Calculated properties

Compound  Case  Method  Remark  ΔE_ads relative to the clean surface (positive = weaker adsorption) [eV]
O2 adsorbed on Ru(10-15) with a precoverage of 5.9 C2H5 nm⁻²  1.35 nm² cell  rev-vdW-DF2  this method missed its lab check on clean surfaces; it may split as it lands; an adsorbed state may be short-lived; the layer has a lower arrangement that the search missed; the search may have missed a lower arrangement of the layer  0.73
H2 adsorbed on Mo(110) with a precoverage of 12.5 CO nm⁻²  1.12 nm² cell  optB88-vdW//rev-vdW-DF2  the same calculation in rev-vdW-DF2 missed its lab check on clean surfaces; it may split as it lands; it binds differently on the clean surface  0.29